{"formula": "AuPClF3", "sg": "Pnma", "case": "197Au Mössbauer spectrum", "xc": "r2SCAN+rVV10", "electric quadrupole splitting at the gold nucleus [mm/s]": -5.71, "gold electric field gradient (V_zz) [×10²¹ V/m²]": -53.8, "gold electric field gradient (EFG) asymmetry parameter": 0.10}
{"formula": "intermetallic MnAuAl", "sg": "P6₃/mmc, No. 194", "case": "197Au Mössbauer spectrum", "xc": "DFT (r2SCAN)", "electric quadrupole splitting at the gold nucleus [mm/s]": 2.11, "gold electric field gradient (V_zz) [×10²¹ V/m²]": 19.8, "gold electric field gradient (EFG) asymmetry parameter": 0.18}
{"formula": "intermetallic NbPtAu", "sg": "Cmcm, No. 63", "case": "197Au Mössbauer spectrum", "xc": "DFT (r2SCAN)", "electric quadrupole splitting at the gold nucleus [mm/s]": -0.42, "gold electric field gradient (V_zz) [×10²¹ V/m²]": -3.54, "gold electric field gradient (EFG) asymmetry parameter": 0.90}
{"formula": "BaCoIrAs₂ (barium cobalt iridium arsenide)", "sg": "I4̄m2, No. 119", "case": "193Ir Mössbauer spectrum", "xc": "DFT (r2SCAN)", "electric quadrupole splitting at the iridium nucleus [mm/s]": 1.22, "iridium electric field gradient (V_zz) [×10²¹ V/m²]": 7.93, "iridium electric field gradient (EFG) asymmetry parameter": 0.01}
{"formula": "ScNiIrSn", "sg": "F-43m", "case": "193Ir Mössbauer spectrum", "xc": "DFT (r2SCAN)", "electric quadrupole splitting at the iridium nucleus [mm/s]": 0.12, "iridium electric field gradient (V_zz) [×10²¹ V/m²]": 0.80, "iridium electric field gradient (EFG) asymmetry parameter": 0.00}
{"formula": "intermetallic Hf₄IrAu", "sg": "P4/mmm, No. 123", "case": "193Ir Mössbauer spectrum", "xc": "DFT (r2SCAN)", "electric quadrupole splitting at the iridium nucleus [mm/s]": -1.74, "iridium electric field gradient (V_zz) [×10²¹ V/m²]": -11.3, "iridium electric field gradient (EFG) asymmetry parameter": 0.00}
{"formula": "intermetallic Mg₂Zr₃Au₃", "sg": "P6₃/mcm, No. 193", "case": "197Au Mössbauer spectrum", "xc": "DFT (r2SCAN)", "electric quadrupole splitting at the gold nucleus [mm/s]": 0.95, "gold electric field gradient (V_zz) [×10²¹ V/m²]": 8.25, "gold electric field gradient (EFG) asymmetry parameter": 0.72}
{"formula": "intermetallic Ta₆Nb₂Au", "sg": "C2/m, No. 12", "case": "197Au Mössbauer spectrum", "xc": "DFT (r2SCAN)", "electric quadrupole splitting at the gold nucleus [mm/s]": 0.42, "gold electric field gradient (V_zz) [×10²¹ V/m²]": 3.94, "gold electric field gradient (EFG) asymmetry parameter": 0.01}
{"formula": "intermetallic IrZn", "sg": "C2/m, No. 12", "case": "193Ir Mössbauer spectrum", "xc": "DFT (r2SCAN)", "electric quadrupole splitting at the iridium nucleus [mm/s]": 0.89, "iridium electric field gradient (V_zz) [×10²¹ V/m²]": 5.57, "iridium electric field gradient (EFG) asymmetry parameter": 0.44}
{"formula": "FeSnIrO6", "sg": "P-31c", "case": "193Ir Mössbauer spectrum", "xc": "DFT (r2SCAN)", "electric quadrupole splitting at the iridium nucleus [mm/s]": 1.46, "iridium electric field gradient (V_zz) [×10²¹ V/m²]": 9.49, "iridium electric field gradient (EFG) asymmetry parameter": 0.00}
{"formula": "La₂Ni₄AuP₃ (lanthanum nickel gold phosphide)", "sg": "P4̄m2, No. 115", "case": "197Au Mössbauer spectrum", "xc": "DFT (r2SCAN)", "electric quadrupole splitting at the gold nucleus [mm/s]": 1.47, "gold electric field gradient (V_zz) [×10²¹ V/m²]": 13.9, "gold electric field gradient (EFG) asymmetry parameter": 0.00}
{"formula": "intermetallic MgAg₈Au₂", "sg": "C2/m, No. 12", "case": "197Au Mössbauer spectrum", "xc": "DFT (r2SCAN)", "electric quadrupole splitting at the gold nucleus [mm/s]": -0.18}
{"formula": "intermetallic Mg₂Ag₂Au", "sg": "C2/m, No. 12", "case": "197Au Mössbauer spectrum", "xc": "DFT (r2SCAN)", "electric quadrupole splitting at the gold nucleus [mm/s]": -1.28, "gold electric field gradient (V_zz) [×10²¹ V/m²]": -11.6, "gold electric field gradient (EFG) asymmetry parameter": 0.49}
{"formula": "intermetallic Ba₅Pd₂Au", "sg": "I4/mcm, No. 140", "case": "197Au Mössbauer spectrum", "xc": "DFT (r2SCAN)", "electric quadrupole splitting at the gold nucleus [mm/s]": -1.72, "gold electric field gradient (V_zz) [×10²¹ V/m²]": -16.2, "gold electric field gradient (EFG) asymmetry parameter": 0.00}
{"formula": "NbVAu", "sg": "Fmm2", "case": "197Au Mössbauer spectrum", "xc": "DFT (r2SCAN)", "electric quadrupole splitting at the gold nucleus [mm/s]": -1.75, "gold electric field gradient (V_zz) [×10²¹ V/m²]": -14.8, "gold electric field gradient (EFG) asymmetry parameter": 0.85}
{"formula": "NaTlIrF₆ (sodium thallium iridium fluoride)", "sg": "P3̄1c, No. 163", "case": "193Ir Mössbauer spectrum", "xc": "DFT (r2SCAN)", "electric quadrupole splitting at the iridium nucleus [mm/s]": 6.96, "iridium electric field gradient (V_zz) [×10²¹ V/m²]": 45.2, "iridium electric field gradient (EFG) asymmetry parameter": 0.00}
{"formula": "intermetallic BaAu", "sg": "Cmcm, No. 63", "case": "197Au Mössbauer spectrum", "xc": "DFT (r2SCAN)", "electric quadrupole splitting at the gold nucleus [mm/s]": 1.07, "gold electric field gradient (V_zz) [×10²¹ V/m²]": 9.43, "gold electric field gradient (EFG) asymmetry parameter": 0.64}
{"formula": "intermetallic Sc₃AgAu₂", "sg": "P4/mmm, No. 123", "case": "197Au Mössbauer spectrum", "xc": "DFT (r2SCAN)", "electric quadrupole splitting at the gold nucleus [mm/s]": -0.32, "gold electric field gradient (V_zz) [×10²¹ V/m²]": -3.03, "gold electric field gradient (EFG) asymmetry parameter": 0.00}
{"formula": "intermetallic PdAuAl", "sg": "P1̄, No. 2", "case": "197Au Mössbauer spectrum", "xc": "DFT (r2SCAN)", "electric quadrupole splitting at the gold nucleus [mm/s]": -1.36, "gold electric field gradient (V_zz) [×10²¹ V/m²]": -11.9, "gold electric field gradient (EFG) asymmetry parameter": 0.72}
{"formula": "intermetallic Au₂GaAl₆", "sg": "Immm, No. 71", "case": "197Au Mössbauer spectrum", "xc": "DFT (r2SCAN)", "electric quadrupole splitting at the gold nucleus [mm/s]": -0.19, "gold electric field gradient (V_zz) [×10²¹ V/m²]": -1.68, "gold electric field gradient (EFG) asymmetry parameter": 0.54}
{"formula": "gold monocyanide", "sg": "P6mm, No. 183", "case": "197Au Mössbauer spectrum", "xc": "r2SCAN+rVV10", "electric quadrupole splitting at the gold nucleus [mm/s]": -7.06, "gold electric field gradient (V_zz) [×10²¹ V/m²]": -66.6, "gold electric field gradient (EFG) asymmetry parameter": 0.00}
{"formula": "intermetallic Mg₅Au₂Zn", "sg": "Pbam, No. 55", "case": "197Au Mössbauer spectrum", "xc": "DFT (r2SCAN)", "electric quadrupole splitting at the gold nucleus [mm/s]": -0.66, "gold electric field gradient (V_zz) [×10²¹ V/m²]": -5.99, "gold electric field gradient (EFG) asymmetry parameter": 0.50}
{"formula": "CsAuS", "sg": "Cmcm", "case": "197Au Mössbauer spectrum", "xc": "r2SCAN+rVV10", "electric quadrupole splitting at the gold nucleus [mm/s]": -5.97, "gold electric field gradient (V_zz) [×10²¹ V/m²]": -56.2, "gold electric field gradient (EFG) asymmetry parameter": 0.10}
{"formula": "Y2Rh3Ir2B4", "sg": "Fmmm", "case": "193Ir Mössbauer spectrum", "xc": "DFT (r2SCAN)", "electric quadrupole splitting at the iridium nucleus [mm/s]": -2.01, "iridium electric field gradient (V_zz) [×10²¹ V/m²]": -11.6, "iridium electric field gradient (EFG) asymmetry parameter": 0.87}
{"formula": "Am2Pd3AuSi4", "sg": "P-4m2", "case": "197Au Mössbauer spectrum", "xc": "DFT (r2SCAN)", "electric quadrupole splitting at the gold nucleus [mm/s]": -0.33, "gold electric field gradient (V_zz) [×10²¹ V/m²]": -3.08, "gold electric field gradient (EFG) asymmetry parameter": 0.00}
{"formula": "Ba₈PdAu₂N (barium palladium gold nitride)", "sg": "Cmmm, No. 65", "case": "197Au Mössbauer spectrum", "xc": "DFT (r2SCAN)", "electric quadrupole splitting at the gold nucleus [mm/s]": 0.59, "gold electric field gradient (V_zz) [×10²¹ V/m²]": 5.40, "gold electric field gradient (EFG) asymmetry parameter": 0.48}
{"formula": "RbAu₃Se₂ (rubidium gold selenide)", "sg": "P3̄m1, No. 164", "case": "197Au Mössbauer spectrum", "xc": "r2SCAN+rVV10", "electric quadrupole splitting at the gold nucleus [mm/s]": -4.01, "gold electric field gradient (V_zz) [×10²¹ V/m²]": -37.7, "gold electric field gradient (EFG) asymmetry parameter": 0.13}
{"formula": "SrLaAuS₃ (strontium lanthanum gold sulfide)", "sg": "Cmcm, No. 63", "case": "197Au Mössbauer spectrum", "xc": "DFT (r2SCAN)", "electric quadrupole splitting at the gold nucleus [mm/s]": 1.40, "gold electric field gradient (V_zz) [×10²¹ V/m²]": 11.4, "gold electric field gradient (EFG) asymmetry parameter": 0.99}
{"formula": "intermetallic BaIrAl₄", "sg": "Pmma, No. 51", "case": "193Ir Mössbauer spectrum", "xc": "DFT (r2SCAN)", "electric quadrupole splitting at the iridium nucleus [mm/s]": 1.87, "iridium electric field gradient (V_zz) [×10²¹ V/m²]": 11.0, "iridium electric field gradient (EFG) asymmetry parameter": 0.79}
{"formula": "intermetallic Ca₅AuGa₄", "sg": "P4/mmm, No. 123", "case": "197Au Mössbauer spectrum", "xc": "DFT (r2SCAN)", "electric quadrupole splitting at the gold nucleus [mm/s]": -0.42, "gold electric field gradient (V_zz) [×10²¹ V/m²]": -3.99, "gold electric field gradient (EFG) asymmetry parameter": 0.00}
{"formula": "intermetallic Ca₂Au₂Sn₃", "sg": "C2/m, No. 12", "case": "197Au Mössbauer spectrum", "xc": "DFT (r2SCAN)", "electric quadrupole splitting at the gold nucleus [mm/s]": 0.24, "gold electric field gradient (V_zz) [×10²¹ V/m²]": 2.02, "gold electric field gradient (EFG) asymmetry parameter": 0.95}
{"formula": "Cu₂AuPSe₄", "sg": "I4̄2m, No. 121", "case": "197Au Mössbauer spectrum", "xc": "DFT (r2SCAN)", "electric quadrupole splitting at the gold nucleus [mm/s]": 1.66, "gold electric field gradient (V_zz) [×10²¹ V/m²]": 15.6, "gold electric field gradient (EFG) asymmetry parameter": 0.00}